Computed values

| compound | system | theory | remark | result |
|---|---|---|---|---|
| otherwise clean Si (001)-2×1 surface with −3.0% in-plane lattice strain | reaction SiH2* → SiH* + H* (decomposition of an adsorbed fragment; the group's H moves to a surface Si atom that is bonded to its site) bridging neighbouring atoms of two dimers in one row (Si and Si), surface cell area 2.22 nm² | r2SCAN+rVV10 | this method missed its lab check on barriers; a spin crossing wasn't calculated; a state with two lone dangling bonds may have a lower, spin-polarized form; its electronic state is in doubt | activation energy of the reverse reaction 0.95 eV |
| hydroxylated α-cristobalite SiO2(101) (4.9 OH/nm², single silanols) | etch step (*O)3Si(NH2) + HCl(g) → (*O)3SiCl + NH3(g) (HCl replacing NH2), 1.63 nm² supercell | HSE06-D3(BJ)//r2SCAN+rVV10 with a CCSD(T) cluster correction | r2SCAN+rVV10 missed its lab check on barriers; a higher saddle may lie on the way; the saddle covers only a later part of the step; the saddle covers only part of the step | reverse activation barrier with respect to the adsorbed final state 0.39 eV |